First-principles data

crystal & space group & case & method & remark & result \\
\hline
tetragonal (P42/nmc) Hf0.5Zr0.5O2 with Ge on 9.38% of the cation sites & - & stress-free, one quasi-random Zr15Hf14Ge3O64 cell & r2SCAN+rVV10 & the tetragonal cell is distorted, and is tetragonal only on average & effective coordination number around O 2.9; mean bond distance of O to its bonded neighbours 2.078 Å \\
Co-doped Σ7 (213̄0)[0001] symmetric tilt grain boundary of hcp Ru & - & one solute atom per 0.61 nm² & RPBE & the same calculation in r2SCAN missed its lab check & solute segregation energy to the lowest-energy site from a substitutional site in bulk Ru (negative if bound) -0.42 eV \\
amorphous InGaZnO4 & - & O atom (bonded to 2 In and 1 Ga; 1.93 Å from the defect) at interstitial H (charge -1; as a hydroxyl; nearest metals In at 2.6 Å, Zn at 2.6 Å, Ga at 2.7 Å, Ga at 2.8 Å and In at 3.0 Å) & r²SCAN & not checked against measurements; a learned potential made the glass; metals trap two of the electrons, and in HSE06 such forms are almost never as stable as charge +1; includes a lasting rearrangement of the glass; without the cell's charged background, about 0.2 eV higher per unit of positive charge; with the core hole its sign may differ & initial-state O 1s core-level binding energy shift relative to the O average in the defect-free film -0.20 eV; initial-state chemical shift of the O 1s XPS binding energy from the same atom's defect-free value -0.12 eV \\
thermal ALD of rhodium films on Rh(111) from RhH(PF₃)₄, with (CH₃)₃CNH₂ as the second reactant & - & doses: 10 Pa for 2 s then 100 Pa for 10 s, with 5 s purges & a mean-field microkinetic model on r2SCAN+rVV10//rev-vdW-DF2 (worse than guessing on published processes) & this model missed its lab check; the slab's lower magnetic state isn't used; no growth of Rh, with solid Rh2P favoured; that may be false, as this functional puts deposition too far uphill; the precursor alone deposits more if its residues can form a compound & net GPC (Rh, 300 °C) 0.00 atoms/nm²; net GPC (Rh, 400 °C) 0.00 atoms/nm² \\
electron-impact ion-pair formation from gas-phase IrH₂F giving IrHF⁺ and H⁻ & - & - & PBE0-D3(BJ)//ωB97X-D3(BJ) & not checked against measurements & thermochemical threshold E_th(0 K) 11.83 eV \\
S at the coincidence interface of Ir(111) with O-terminated α-quartz SiO2(0001) & - & one solute atom per 0.83 nm², matched at 13:4 surface cells, rotated by 13.9°, SiO2 strained by -0.4% and -0.4% & GGA-PBEsol & not checked against measurements; an idealized interface, with no sites tried inside the SiO2; the partner has distorted & solute segregation energy to the lowest-energy site from a substitutional site in bulk Ir (negative if bound) -2.77 eV \\
amorphous In-Ga-Zn-O (In:Ga:Zn = 2:1:1) & - & O atom (bonded to 3 In at 2.00 to 2.07 Å), defect-free, quenched sample 1 & r²SCAN & such values missed their lab check; a learned potential made the glass & oxygen-17 quadrupolar coupling C_Q 5.08 MHz; η_Q 0.38 \\
gaseous GaMe2(CH2SiMe3)⁻ & - & doublet, anion of: dimethyl(trimethylsilylmethyl)gallium & ωB97X-D3(BJ) & the ion is at best metastable & Hirshfeld charge on Ga 0.06 e; Hirshfeld charge per methyl ligand -0.33 e; Hirshfeld charge on the trimethylsilylmethyl ligand -0.41 e; integrated spin density on the Ga atom (Hirshfeld partitioning) 0.72; Hirshfeld spin density on each methyl ligand 0.09; Hirshfeld spin population on the trimethylsilylmethyl ligand 0.10 \\
gas-phase EI fragmentation RuCl₃ + e⁻ → [RuCl₂]⁺ + Cl + 2e⁻ & - & - & CCSD(T)//ωB97X-D3(BJ) & not checked against measurements & thermochemical threshold E_th(0 K) 12.11 eV \\
gas-phase protolysis Ir(acac)(CO)2 + CH3OH → Ir(CH3O)(CO)2 + Hacac & - & Hacac: acetylacetone (enol), acac: acetylacetonate & ωB97X-D3(BJ) & - & change in entropy from reactants to products at 298 K and 1 bar 39.6 J/(mol K); ΣZPE(products) − ΣZPE(reactants) -1.3 kJ mol⁻¹ \\
gaseous Ru(CO)(CNMe)⁺ & - & doublet, cation of: carbonyl(methyl isocyanide)ruthenium & r2SCAN-D4//ωB97X-D3(BJ) & - & E_el(quartet) − E_el(doublet) 0.40 eV \\
pair of neutral H and Ar atoms in vacuum & - & lowest electronic state found, spin-unrestricted & scalar-relativistic r2SCAN & - & expectation value of S² at a separation of 2 Å 0.75; expectation value of S² at a separation of 2.2 Å 0.75; expectation value of S² at a separation of 2.4 Å 0.75; expectation value of S² at a separation of 2.6 Å 0.75 \\
CaSi₂ (calcium disilicide) & R3̄m & stoichiometric crystal & r2SCAN + transition-state theory with r2SCAN vibrations & this method missed its lab check on diffusion in compounds; a lower path may exist & Arrhenius activation energy of the basal-plane mass-transport diffusion coefficient of complete formula units (not a tracer coefficient) at 300 °C 2.21 eV; log10 D of whole formula units (D in cm²/s, net transport, not tracer) at 100 °C, perpendicular to the c axis -29.8; log10 D of whole formula units (D in cm²/s, net transport, not tracer) at 300 °C, perpendicular to the c axis -19.4; log10 D of whole formula units (D in cm²/s, net transport, not tracer) at 400 °C, perpendicular to the c axis -16.5; pre-exponential factor of the net-transport (non-tracer) diffusion coefficient of whole formula units in the basal plane 1 cm²/s; activation volume of the effective mass-transport diffusion coefficient of complete formula units, non-tracer, ⊥ c 0.88 atomic volumes \\
Cu interstitial in a-Nb₂O₅ & - & charge +1, mean over cells & r2SCAN+rVV10 on r2SCAN geometries & not checked against measurements; a learned potential made the glass & migration energy barrier to a distance of 10 Å, referenced to the lowest site 0.78 eV \\
gas-phase reaction Al(Me-amd)(CH3)2 → AlH(CH3)2 + CH3NC(CH3)NCH2 & - & Me-amd: N,N'-dimethylacetamidinate & transition-state theory on ωB97M-V with Lindemann falloff & this method missed its lab check on main-group rates; the saddle lies below the separated products; a bond opens before this saddle, over an unknown barrier & decadic logarithm of the maximum rate coefficient in s⁻¹ at 300 °C in 100 Pa of N₂ -9.1 \\
Al₃Sc (scandium trialuminide) & Pm3̄m & - & r²SCAN & - & bulk electronic density of states at E_F 0.291 states/(eV atom) \\
an extra Zn atom in amorphous TiO2 & - & charge +2, mean over cells & r2SCAN+rVV10 on r2SCAN geometries & not checked against measurements; a learned potential made the glass & migration energy barrier to a distance of 10 Å, referenced to the lowest site 2.01 eV \\
the gas-phase dissociative electron attachment e⁻ + ZnCl(Me-amd) → ZnCl⁻ + Me-amd & - & Me-amd: N,N'-dimethylacetamidinato & ωB97M-V//ωB97X-D3(BJ) & not checked against measurements & thermochemical threshold E_th(0 K) 1.54 eV \\
bare W(110) & - & MoCl5 adsorbed on a full inhibitor layer of trimethoxy(propyl)silane (bound by Si(nPr)(OMe)3 → SiC5H13O2* + CH2O* + ½ H2; 2.0 per nm²), 1.48 nm² cell, gas at 10 Pa & transition-state theory on optB88-vdW//r2SCAN+rVV10 & not checked against measurements; the reference layer relaxed to a lower form; with estimated vibrations & log₁₀ of the equilibrium fractional surface coverage of the undissociated molecule at 400 °C, reactions excluded 0.0 \\
amorphous Al₂O₃ bearing 7.2 OH groups per square nanometer & - & C atom (bonded to N and 3 C) of intact adsorbed tBuNH2, coverage 0.90 per nm² & r2SCAN+rVV10 & one small patch, and a learned potential made the glass; the surface is metastable, as it has a lower form & length of the C–N bond 1.50 Å; shortest C–C bond 1.52 Å; max. C-C bond distance 1.53 Å; height relative to the topmost heavy atom of the surface before adsorption 1.0 Å \\
amorphous Ga-Zn oxide (Ga:Zn = 1:1) & - & Ga atom (bonded to 4 O; 3.73 Å from the defect) at interstitial H (charge -1; as H on metal; nearest metals Zn at 1.6 Å, Ga at 2.2 Å, Ga at 2.4 Å, Ga at 2.9 Å and Ga at 3.0 Å) & r²SCAN & not checked against measurements; a learned potential made the glass; usually not the lowest form at this charge; without the cell's charged background, about 0.2 eV higher per unit of positive charge; with the core hole its sign may differ & initial-state Ga 1s core-level binding energy shift relative to the Ga average in the defect-free film 0.13 eV; initial-state chemical shift of the Ga 1s XPS binding energy from the same atom's defect-free value -0.05 eV \\
interstitial hydrogen near the interfaces of a Hf₀.₅Zr₀.₅O₂/SiO₂ bilayer dielectric on Si(001) & - & 6.5 Å into the Si from interface 1, the upper (001) face of Si against SiO2, bonded to 2 Si at charge +1, bonded to 1 Si at charge -1 & HISS & one site in one model; its depth differs with its charge; the same calculation in HSE06 missed its lab check & spacing of the (q/q−1) and (q+1/q) charge transition levels, U_eff = ε(q/q−1) − ε(q+1/q), at q = 0 -0.19 eV \\
reaction Mo(HN(CH3)2)N* → MoN* + HN(CH3)2* on Mo/N-terminated β-Mo2N(001) & - & - & RPBE//rev-vdW-DF2 & this method puts whole depositions too far uphill; the program warned about an electronic state & energy of reaction with all species adsorbed separately 0.54 eV \\
amorphous SiO₂ bearing 4.1 OH groups per square nanometer & - & C atom (in a molecule with no bond to the surface; bonded to 3 H and Hf; C-Hf 2.24 Å) of intact adsorbed HfCp2Me2, coverage 0.69 per nm² & r2SCAN on r2SCAN+rVV10 geometries & one small patch, and a learned potential made the glass; the surface is metastable, as it has a lower form & ground-state QTAIM charge of C -0.42 e; q_Bader(C) with the core hole (hole charge included) -1.23 e; Bader electrons gained by the adsorbate upon core-hole creation (overestimates the charge transfer) 0.06 \\